Calculated properties

| Formula | Space group | Case | Theory | Remark | Result |
|---|---|---|---|---|---|
| Al₄Na₄As₃P | P1, No. 1 | - | PET-OMAD-S (machine-learned potential) | - | E_f -0.42 eV atom⁻¹ |
| Al₂PtIrMg₄ | P6̄m2, No. 187 | - | GGA-PBEsol | doubtful: two programs disagree under PBEsol | refractive index at a wavelength of 193 nm 1.202 |
| C₃₀H₂₀ | P1̄, No. 2 | - | rVV10 | doubtful | conduction-band effective mass 4.98 m₀ |
| Pt₄ScLa₃ | P4/mmm, No. 123 | with the lattice vectors of Ca₃ScPt₄ | mBEEF | doubtful | DOS within ~0.2 eV of E_F 0.623 states/eV per atom |
| Rh8AgAu | P2/m | - | r²SCAN | - | E_f 0.08 eV atom⁻¹ |
| Al₄RhCo | Cmmm, No. 65 | - | PET-OMat-S (machine-learned potential) | - | volume 13.7 A^3/atom |
| CoBa₃ | Cmmm, No. 65 | - | HSE | - | lowest zone-center optical phonon frequency (negative if imaginary) -40.79 1/cm |
| Ga₂SbPAs₂ | Imm2, No. 44 | - | GGA-PBEsol | - | E_f 0.01 eV atom⁻¹ |
| TiNi2Pt | P4/mmm | +3% biaxial strain in the (001) plane, other dimensions held | optB88-vdW | doubtful: the average over energy may be far from the value at the Fermi level itself, and can even change the other way | DOS within ~0.2 eV of E_F 0.557 states/eV per atom |
| C6N6O3 | P21 | +0.75% biaxial strain in the (001) plane | PBEsol+D3 | doubtful: the cell may not be fully relaxed | conduction-band effective mass 2.85 m₀ |
| Pb₂In | I4/mmm, No. 139 | - | HSE | - | E_f 0.00 eV atom⁻¹ |
| AuCsS | Cmcm, No. 63 | - | GGA-PBEsol | - | Voigt–Reuss–Hill shear modulus 6.27 GPa; modulus of elasticity (Hill average) 16.41 GPa; Poisson's ratio (Voigt–Reuss–Hill average) 0.309; polycrystalline P-wave velocity 1.919 km/s; S-wave velocity of the polycrystalline material 1.009 km/s |
| NaCsTeSe | P3m1, No. 156 | - | PET-OMat-S (machine-learned potential) | - | volume 41.7 A^3/atom |
| Ti2NbMo5 | P4/mmm | - | GGA-PBEsol | - | volume 15.5 A^3/atom |
| 1T-HfS₂ | P3̄m1, No. 164 | uniaxial strain ε = +1% along [0001] | LDA | - | conduction-band effective mass 0.56 m₀ |
| Mn₂S₃ | R3̄c, No. 167 | at 4.5 GPa | GGA-PBEsol | - | volume 13.9 A^3/atom |
| MgBa₂As₂ | Cmc2₁, No. 36 | - | WC | doubtful: it includes the strain energy of another functional's geometry | E_f -1.06 eV atom⁻¹ |
| AlIn₂N₃ | P3̄m1, No. 164 | - | HSE | - | calculated minimum direct band gap 2.357 eV |
| Y3In4Al2 | C2/m | - | GGA-PBEsol | - | volume 23.0 A^3/atom |
| NiCo₃Ca₂Si₄ | C222, No. 21 | with the lattice vectors of Yb₂Co₃NiSi₄ | GGA-PBEsol | - | mean NN distance 2.375 Å; average of the 16 shortest interatomic distances from the Ca site 3.028 Å |
| MgLa3O | Pm-3m | - | r²SCAN | - | E_f -1.34 eV atom⁻¹ |
| Ga₂Cu₃Sb | P4/mmm, No. 123 | - | LAK | - | DOS within ~0.2 eV of E_F 0.361 states/eV per atom |
| PbMg₃SrN₄ | Cm, No. 8 | uniaxial strain ε = +3% along [001] | GGA-PBEsol | - | conduction-band effective mass 0.13 m₀ |
| W₄Se₅Te₃ | Cm, No. 8 | uniaxial strain ε = +3.6% along [010] | LDA | - | conduction-band effective mass 0.49 m₀ |
| Ni2Ga2Se5 | P-3m1 | - | rVV10 | - | DOS within ~0.2 eV of E_F 0.505 states/eV per atom; Voigt–Reuss–Hill shear modulus 21.01 GPa; modulus of elasticity (Hill average) 54.67 GPa; elastic stiffness c11 100.2 GPa; elastic stiffness c12 37.00 GPa; elastic stiffness c13 21.92 GPa |
| AuLaTe₂ | R3̄m, No. 166 | - | GGA-PBEsol | - | calculated E_gap 0.70 eV |
| ScCaS₂ | R3̄m, No. 166 | - | GGA-PBEsol | - | volume 19.2 A^3/atom |
| NaLa2TaO6 | P21/c | - | r²SCAN | - | cell length a 5.691 Å; cell length b 5.971 Å; lattice parameter c 9.878 Å; ρ_calc 6.920 g/cm3; mean NN distance 2.102 Å; angle between the a and c axes of the conventional cell 124.3 degrees |
| SnCuPtSc | F4̄3m, No. 216 | - | GGA-PBEsol | - | bulk modulus B_0 140 GPa |
| TlSe-type GaInTe₂ | - | +3% [100] uniaxial strain, lateral dimensions fixed | HSE | - | calculated minimum direct band gap 0.363 eV |
| AlSnIr₂Zr₂ | P6̄m2, No. 187 | - | PET-OMAD-S (machine-learned potential) | - | E_f -0.70 eV atom⁻¹ |
| Cd2PbSe2Te | P3m1 | - | MACE-MPA-0 (machine-learned potential) | - | volume 35.3 A^3/atom |